{"formula": "wurtzite gallium(III) nitride", "case": "Sc_{Ga}–Fe_{Ga} pair, charge +1, spin 2, about C1 symmetry, nucleus: Ga with 4 N at 1.93 to 2.00 Å, 3.18 Å from the atom with the most spin", "xc": "HSE", "⁶⁹Ga quadrupole coupling constant [MHz]": 20.0, "asymmetry parameter η": 0.10, "integrated spin magnetization in the atom's Voronoi volume [electrons]": 0.012, "s-orbital spin population in the atom's PAW sphere [electrons]": 0.004, "p-projected spin magnetization within the atom's PAW sphere [electrons]": 0.010}